Simulation summary

r2SCAN+rVV10 run on C18H30F2O2P2 [P-1] finished: nearest neighbours (H–O) = 0.98 Å, nearest neighbours (C–H) = 1.09 Å, nearest neighbours (C–F) = 1.35 Å, nearest neighbours (C–O) = 1.35 Å, nearest neighbours (C–C) = 1.39 Å, nearest neighbours (C–P) = 1.83 Å
r2SCAN+rVV10 run on C2H7ClN4O4S [P-1] finished: nearest neighbours (H–N) = 1.01 Å, nearest neighbours (C–N) = 1.31 Å, nearest neighbours (O–Cl) = 1.43 Å, nearest neighbours (C–S) = 1.68 Å
r2SCAN+rVV10 run on FrK2Br3 [P-3m1] finished: nearest neighbours (K–Br) = 3.29 Å, nearest neighbours (Fr–Br) = 3.63 Å
r2SCAN run on Sc8HfZr2 [C2/m] finished: nearest neighbours (Sc–Zr) = 3.13 Å, nearest neighbours (Sc–Hf) = 3.17 Å, nearest neighbours (Sc–Sc) = 3.17 Å